First-principles data

Compound, Symmetry, Functional, Mean electron effective mass [electron masses]
C6H8CdN6O6, P2_1/c, r²SCAN+rVV10, 11.00
Rb2ReI2Br4, I4/m, r²SCAN+rVV10, 3.80
BaMgBr4, I41/a, r²SCAN+rVV10, 0.34
Ca2AgBiSe4, P2/m, r²SCAN+rVV10, 0.30
Rb2GaTiCl6, C2/m, r²SCAN+U+rVV10, 14.00
Zn4SeS3, P-43m, r²SCAN, 0.19
AgCN4H4, P-1, r²SCAN+rVV10, 1.50
PbSCl, C2/m, r²SCAN+rVV10, 0.75
NaCuPd2F8, P-1, r²SCAN, 15.00
FeCrV2O8, C2/m, r²SCAN+U, 49.00
ZnAl2GeN4, I-42m, r²SCAN, 0.28
CuPtF6, Cc, r²SCAN, 12.00
SrCaMgAs2, Cmc2_1, r²SCAN+rVV10, 0.36
yttrium hydride oxide (YHO), R-3m, r²SCAN, 0.84
C4H4O4Br2, C2/c, r²SCAN+rVV10, 3.20
C10H18OS4, P2_1, r²SCAN+rVV10, 7.80
CaTe, P63/mmc, r²SCAN+rVV10, 0.43
RbCON4H, P-1, r²SCAN, 4.00
Fr2Pd3S4, Fmmm, r²SCAN+rVV10, 1.10
K2TlBiF6, R3, r²SCAN, 0.87
NaCa3Sb2H, Immm, r²SCAN+rVV10, 0.65
Rb2PbCd2Te4, C2/m, r²SCAN+rVV10, 0.43
Mn3TiSb2(PO4)6, P1, r²SCAN+U, 4.00
C2H5N4O3PZn, C2/c, r²SCAN+rVV10, 5.90
C9H13AgBr2N4S, P-1, r²SCAN+rVV10, 9.50
C12H14N2O2S, P2_1, r²SCAN+rVV10, 2.40
CrTeCl, P3m1, r²SCAN+rVV10, 2.20
Rb2PbMgCl6, Fm-3m, r²SCAN+rVV10, 0.50
K2LiAsBr6, R-3, r²SCAN+rVV10, 0.72
PbMnCl6, R-3m, r²SCAN+U+rVV10, 1.70
K2FeO3, C2/c, r²SCAN+U, 3.70
molybdenum dibromide dioxide (MoO2Br2), Cc, r²SCAN+rVV10, 1.10